| compound | symmetry | theory | result |
|---|---|---|---|
| LiMg3Pb2 | Ibam | r²SCAN | mean atomic volume 23.7 Å³ per atom |
| NaSr2AlP3 | C2/m, No. 12 | HSE | theoretical bandgap energy 0.97 eV |